amorphous InGaZnO4 of low density (5.53 g/cm³), Zn atom (neighbours O at 1.87, 1.95 and 2.00 Å; nearest metal In at 3.02 Å; 2.02 Å from the defect) at an O vacancy (charge +1; the missing O was bonded to 2 In, 1 Ga and 1 Zn; nearest metals Ga at 1.7 Å, Zn at 2.0 Å, In at 2.5 Å, In at 2.9 Å and Ga at 3.2 Å) by DFT (r2SCAN) (remark: a learned potential made the glass; this form is never the stable one in HSE06) → net s spin on the atom (in its PAW sphere) 0.019 electrons, net p spin on the atom (in its PAW sphere) 0.025 electrons, net d spin on the atom (in its PAW sphere) 0.012 electrons